monoclinic BaSiS$_{3}$ (C2/c, no. 15) by r2SCAN+rVV10 -> bulk over shear modulus 2.20, longitudinal sound speed 4.32 km/s, transverse sound speed 2.30 km/s, mean sound speed 2.57 km/s, Debye temperature 248 K, minimum lattice thermal conductivity 0.52 W/(m K)
hexagonal Zr$_{3}$RhIr$_{2}$Zn$_{3}$ (P$\bar{6}$2m, no. 189) by r²SCAN -> electrons per atom (filled shells, Zr 4d) 3.2, band centre from the Fermi level (filled shells, Zr 4d) -2.61 eV, electrons per atom (filled shells, Rh 4d) 8.6, band centre from the Fermi level (filled shells, Rh 4d) -2.54 eV, electrons per atom (filled shells, Ir 5d) 8.1, band centre from the Fermi level (filled shells, Ir 5d) -3.11 eV
FePt6Zn (P4/mmm) by r²SCAN -> reflectance (450 nm) 65 %, reflectance (550 nm) 67 %, reflectance (633 nm) 69 %, reflectance (650 nm) 69 %
Y4GePSe2 (P2/m) by r²SCAN -> elastic constant (C11) 149 GPa, elastic constant (C12) 39.8 GPa, elastic constant (C13) 49.8 GPa, elastic constant (C22) 149 GPa, elastic constant (C23) 50.5 GPa, elastic constant (C33) 131 GPa
monoclinic HfGe$_{2}$F$_{8}$ (C2/m, no. 12) by r2SCAN+rVV10 shifted to the HSE06 gap -> refractive index at 589 nm (at 6° from c) 1.63, refractive index at 589 nm (along b) 1.68, refractive index at 589 nm (nearly perpendicular to the bc plane) 1.68
monoclinic Li$_{6}$Hf$_{2}$O$_{7}$ (C2/c, no. 15) by r²SCAN -> energy above hull 0.0 meV/atom, cohesive energy 5.62 eV/atom, density 5.52 g/cm³, formation energy with spin-orbit coupling -2.818 eV/atom
monoclinic C$_{8}$H$_{6}$O$_{4}$ (P2$_{1}$/c, no. 14) by r2SCAN+rVV10 -> mean Bader basin volume (C) 8.6 Å³, mean Bader basin volume (H) 6.0 Å³, mean Bader basin volume (O) 14.0 Å³
hexagonal Zr$_{6}$BP$_{2}$ (P$\bar{6}$2m, no. 189) by r²SCAN -> formation energy -0.96 eV per atom
Sr2CuAuP2 (P-6m2) by r²SCAN -> calculated band gap 0.00 eV
tetragonal YSc$_{4}$Pd$_{5}$ (P4/mmm, no. 123) by r²SCAN -> electrons per atom (filled shells, Y 4d) 2.0, band centre from the Fermi level (filled shells, Y 4d) -2.35 eV, electrons per atom (filled shells, Sc 3d) 1.7, band centre from the Fermi level (filled shells, Sc 3d) -2.46 eV, electrons per atom (filled shells, Pd 4d) 9.3, band centre from the Fermi level (filled shells, Pd 4d) -3.66 eV
monoclinic BaCrTeO$_{6}$ (C2, no. 5) by r²SCAN -> field gradient Vzz (Ba) -11.2 ×10²¹ V/m², field gradient's asymmetry (Ba) 0.21, quadrupole coupling size (Ba) 64.1 MHz, highest NQR line (Ba) 32.3 MHz, field gradient Vzz (Cr) -7.78 ×10²¹ V/m², field gradient's asymmetry (Cr) 0.05
rhombohedral La$_{6}$RuRhIn$_{2}$ (R$\bar{3}$, no. 148) by r²SCAN -> field gradient Vzz (La) 7.78 ×10²¹ V/m², field gradient's asymmetry (La) 0.37, quadrupole coupling size (La) 38.7 MHz, highest NQR line (La) 8.18 MHz, field gradient Vzz (Ru) 0.92 ×10²¹ V/m², field gradient's asymmetry (Ru) 0.00